Formula  Space group  Case  Functional  Remark  Result
tetragonal ordered MnFeCoGa0.5Al0.5  P-4m2  neutral missing manganese atom (VMn) (site 2 of 2), 32-atom supercell, referenced to the pure elements  r²SCAN  doubtful: it relaxed to a cell whose proportions differ from the given one's by over 8%  E_f 0.38 eV
IrPdZnSn  I-4m2  (100) surface, 10.3 Å film  GGA-PBEsol  -  DOS near E_F (about ±0.2 eV) 0.425 states/eV per atom
hexagonal Mn6Ga5  P6_3/mmc  substitutional aluminum impurity at the gallium site (AlGa) (next to 9 Mn), substituted fraction x = 1/20  r²SCAN  -  DOS near E_F (about ±0.4 eV) 0.651 states/eV per atom; spin polarization near E_F -25.46 %; net spin magnetic moment per cell 65.69 μ_B; largest local spin magnetic moment μ_spin 3.127 μ_B
Rb2K2Mg4Bi3Sb  I4mm  -  r²SCAN  -  atomic volume 34.4 Å3/atom
tetragonal RbScO2  I-42d  -  LDA  -  directionally averaged hole effective mass (harmonic mean) 1.911 m₀
(010)-oriented orthorhombic Ca2MgSbBi surface  Cmc2_1  t_film = 8.7 Å  N12-SX  -  VBM depth below vacuum 3.23 eV
tetragonal ScNbSi  P4/nmm  -  optB86b-vdW  -  DOS near E_F (about ±0.2 eV) 0.987 states/eV per atom
monoclinic KRuO3  P2_1/c  -  r2SCAN+D3(BJ)-ATM  -  magnetic moment 0.20 μB per atom
ScTaCr4  F-43m  Mo substituting for Ta, 12.5% Mo  TM  -  DOS near E_F (about ±0.4 eV) 0.644 states/eV per atom
hexagonal ZnWN2  P6_3/mmc  -  HSE06  -  theoretical energy gap 0.96 eV
TaMoS3Se  P-3m1  neutral Se vacancy, 36-atom cell  HISS  -  DOS near E_F (about ±0.4 eV) 0.201 states/eV per atom
(10-10)-oriented trigonal NiAgCu4 surface  P-3m1  t_film = 9.0 Å  vdW-DF-C09  -  magnetic moment 0.02 μB per atom
orthorhombic HfGeO4  P2_12_12  -  r²SCAN  -  a-axis length 4.613 Å; lattice constant b 5.017 Å; cell length c 5.516 Å
NaCl-type MgSe  -  substitutional phosphorus impurity at the magnesium site (PMg), substituted fraction x = 1/16  r²SCAN  -  substitution energy E_sub 4.90 eV
A15 Nb3Pt  Pm-3n  Ru substituting for Nb, 1 in 24  r²SCAN  -  a-axis length 5.156 Å; average distance from the impurity site to the 14 nearest atoms 2.976 Å; lattice volume change on a per-atom basis -0.841 %
(100)-oriented tetragonal Pt2AgGa2 surface  P4/mbm  t_film = 3.7 Å  r2SCAN+SOC  doubtful  work function φ 4.85 eV